As1 Ga1 Ni2 O6 (space group R3); DFT-r2SCAN; density: 6.239 g/cm^3; average nearest-neighbor distance: 1.892 Å; unit-cell edge length a: 4.987 Å; lattice parameter c: 13.27 Å; ⟨dNN⟩ (As site, 6-fold coordination): 1.865 Å
As2 Ga5 N2 P1 (space group R3m); DFT-r2SCAN; density: 5.297 g/cm^3; average nearest-neighbor distance: 2.161 Å; unit-cell edge length a: 3.662 Å; lattice parameter c: 45.13 Å; avg. 1NN shell distance (Ga site): 2.235 Å
Fe1 Mn3 Ni6 Pd2 (space group Pmm2); DFT-PBEsol; density: 9.247 g/cm^3; average nearest-neighbor distance: 2.521 Å; unit-cell edge length a: 3.520 Å; unit-cell parameter b: 5.148 Å; lattice parameter c: 7.785 Å; ⟨dNN⟩ (Pd site, 12-fold coordination): 2.561 Å
TaNb3As4 (space group P21/m), at 3 GPa; DFT-PBEsol; density: 9.152 g/cm^3; average nearest-neighbor distance: 2.534 Å; ⟨dNN⟩ (As site, 6-fold coordination): 2.704 Å
Cu3 Hf2 Ti2 (space group P3m1); DFT-r2SCAN; density: 9.665 g/cm^3; average nearest-neighbor distance: 2.600 Å; unit-cell edge length a: 4.973 Å; lattice parameter c: 5.162 Å; avg. 1NN shell distance (Hf site): 2.974 Å
Hf2 S10 Sn3 (space group C2/m); r2SCAN+D3(BJ); density: 5.007 g/cm^3; average nearest-neighbor distance: 2.546 Å; unit-cell edge length a: 13.38 Å; unit-cell parameter b: 3.636 Å; lattice parameter c: 14.11 Å; lattice angle β of the conventional cell: 92.56 deg
Fe2 Ge3 La2 Si1 (space group P-1); DFT-r2SCAN; density: 6.952 g/cm^3; average nearest-neighbor distance: 2.503 Å; unit-cell edge length a: 6.158 Å; unit-cell parameter b: 6.159 Å; lattice parameter c: 8.354 Å
HfNb3O8 (space group R-3m); DFT-r2SCAN; density: 7.816 g/cm^3; average nearest-neighbor distance: 2.131 Å; unit-cell edge length a: 3.585 Å; lattice parameter c: 33.51 Å; ⟨dNN⟩ (Nb site, 8-fold coordination): 2.155 Å
Br1 N3 Pb1 (space group P2_1/m); DFT-r2SCAN; density: 5.962 g/cm^3; average nearest-neighbor distance: 1.869 Å; unit-cell edge length a: 5.522 Å; unit-cell parameter b: 4.355 Å; lattice parameter c: 7.772 Å; lattice angle β of the conventional cell: 101.2 deg
Hf1 O8 Ta3 (space group Cmmm); DFT-r2SCAN; density: 11.34 g/cm^3; average nearest-neighbor distance: 2.149 Å
NaTaO2 (space group R3m); DFT-PBEsol; density: 8.964 g/cm^3; average nearest-neighbor distance: 2.184 Å; unit-cell edge length a: 2.931 Å; lattice parameter c: 17.63 Å; ⟨dNN⟩ (Na site, 6-fold coordination): 2.344 Å
Mg6 Sc1 Y1 (space group P4/mmm); DFT-r2SCAN; density: 2.415 g/cm^3; average nearest-neighbor distance: 3.199 Å; unit-cell edge length a: 4.590 Å; lattice parameter c: 9.129 Å; ⟨dNN⟩ (Mg site, 12-fold coordination): 3.240 Å
Si1 W1 (space group P2_13); DFT-r2SCAN; density: 12.24 g/cm^3; average nearest-neighbor distance: 2.433 Å; unit-cell edge length a: 4.862 Å; ⟨dNN⟩ (W site, 13-fold coordination): 2.782 Å
thallium bismuth disulfide (space group R3m); DFT-PBEsol; density: 7.504 g/cm^3; average nearest-neighbor distance: 2.877 Å; unit-cell edge length a: 4.036 Å; lattice parameter c: 22.47 Å; ⟨dNN⟩ (Tl site, 6-fold coordination): 3.171 Å
Fe2P2O7 (space group P21/c); DFT-r2SCAN; density: 3.926 g/cm^3; average nearest-neighbor distance: 1.610 Å; unit-cell edge length a: 4.498 Å; unit-cell parameter b: 9.895 Å; lattice parameter c: 5.473 Å; lattice angle β of the conventional cell: 97.28 deg
Ta3NbAl12 (space group Im-3m); DFT-r2SCAN; density: 6.367 g/cm^3; average nearest-neighbor distance: 2.804 Å; unit-cell edge length a: 7.940 Å; ⟨dNN⟩ (Ta site, 12-fold coordination): 2.806 Å
C4 Si1 Ta2 Zr1 (space group R3m); DFT-r2SCAN; density: 10.02 g/cm^3; average nearest-neighbor distance: 2.179 Å; unit-cell edge length a: 3.141 Å; lattice parameter c: 30.81 Å; ⟨dNN⟩ (Ta site, 6-fold coordination): 2.228 Å
Al1 Ga1 Mg1 S1 Se2 Te1 (space group P1), P1-ordered, unlike-pair fraction 67%; DFT-HSE06; density: 3.928 g/cm^3; average nearest-neighbor distance: 2.394 Å; unit-cell edge length a: 6.749 Å; unit-cell parameter b: 8.316 Å; lattice parameter c: 10.73 Å
strontium iron molybdenum oxide (space group P4/mmm), P4/mmm-ordered, unlike-pair fraction 67%; DFT-r2SCAN (remark: doubtful); density: 5.673 g/cm^3; average nearest-neighbor distance: 2.113 Å; vs measured: Sr2FeMoO6 (double perovskite, P4/mmm): density 5714 kg/m³
Ag8 Co1 (space group I4/mmm); DFT-r2SCAN; density: 10.12 g/cm^3; average nearest-neighbor distance: 2.831 Å; unit-cell edge length a: 8.619 Å; lattice parameter c: 4.072 Å; ⟨dNN⟩ (Co site, 12-fold coordination): 2.846 Å
Pt6 Ta7 (space group R-3m); DFT-r2SCAN; density: 18.60 g/cm^3; average nearest-neighbor distance: 2.678 Å; unit-cell edge length a: 5.216 Å; lattice parameter c: 27.70 Å; ⟨dNN⟩ (Pt site, 12-fold coordination): 2.817 Å
Bi1 Cs2 I6 In1 (space group R3); DFT-PBEsol; density: 4.772 g/cm^3; average nearest-neighbor distance: 3.250 Å; unit-cell edge length a: 8.816 Å; lattice parameter c: 20.95 Å; ⟨dNN⟩ (Cs site, 6-fold coordination): 4.042 Å
B1 Te1 (space group P-3m1); r2SCAN+D3(BJ); density: 5.461 g/cm^3; average nearest-neighbor distance: 1.988 Å; unit-cell edge length a: 3.569 Å; lattice parameter c: 7.632 Å; ⟨dNN⟩ (Te site, 3-fold coordination): 2.300 Å
Ba5TaSb3O15 (space group P3m1); DFT-r2SCAN; density: 7.083 g/cm^3; average nearest-neighbor distance: 2.101 Å; unit-cell edge length a: 5.799 Å; lattice parameter c: 11.86 Å; avg. 1NN shell distance (Ba site): 2.756 Å
F6 Ni1 Sc1 Tl1 (space group P312); DFT-r2SCAN; density: 4.624 g/cm^3; average nearest-neighbor distance: 2.100 Å; unit-cell edge length a: 5.405 Å; lattice parameter c: 5.990 Å; ⟨dNN⟩ (Sc site, 6-fold coordination): 2.033 Å
Ga2 Mg1 (space group I4/mmm); DFT-r2SCAN; density: 4.966 g/cm^3; average nearest-neighbor distance: 2.894 Å; unit-cell edge length a: 3.023 Å; lattice parameter c: 11.99 Å; ⟨dNN⟩ (Mg site, 14-fold coordination): 3.118 Å
aluminum orthotantalate (space group Cmc2_1); DFT-r2SCAN; density: 6.334 g/cm^3; average nearest-neighbor distance: 1.835 Å; unit-cell edge length a: 3.605 Å; unit-cell parameter b: 16.03 Å; lattice parameter c: 4.935 Å; ⟨dNN⟩ (Al site, 7-fold coordination): 2.213 Å; vs measured: AlTaO4 (alumotantite, Pbcn): density 7.47 g/cm³
Ag1 Cu2 Ga1 Se4 (space group I-42m); DFT-r2SCAN; density: 5.763 g/cm^3; average nearest-neighbor distance: 2.415 Å; unit-cell edge length a: 5.714 Å; lattice parameter c: 10.96 Å; ⟨dNN⟩ (Cu site, 4-fold coordination): 2.387 Å
Co3 N2 (space group I4/mmm); DFT-PBEsol; density: 7.798 g/cm^3; average nearest-neighbor distance: 1.836 Å; unit-cell edge length a: 2.740 Å; lattice parameter c: 11.62 Å; avg. 1NN shell distance (Co site): 1.927 Å
Ge5 Pt2 Si1 Sr2 (space group Amm2); DFT-r2SCAN; density: 7.856 g/cm^3; average nearest-neighbor distance: 2.635 Å; unit-cell edge length a: 6.333 Å; unit-cell parameter b: 6.382 Å; lattice parameter c: 10.01 Å; ⟨dNN⟩ (Pt site, 5-fold coordination): 2.500 Å
Si3 Sn1 Te8 (space group C2); DFT-HSE06; density: 4.660 g/cm^3; average nearest-neighbor distance: 2.533 Å; unit-cell edge length a: 9.255 Å; unit-cell parameter b: 10.18 Å; lattice parameter c: 9.260 Å; lattice angle β of the conventional cell: 90.04 deg
Ba2NiPtSe6 (space group P-3m1); DFT-PBEsol; density: 6.836 g/cm^3; average nearest-neighbor distance: 2.620 Å; unit-cell edge length a: 6.717 Å; lattice parameter c: 6.230 Å; ⟨dNN⟩ (Se site, 2-fold coordination): 2.467 Å